Computed values

TiMoPt4 (Pmmm) by v2-sregTM => calculated band-gap energy 0.00 eV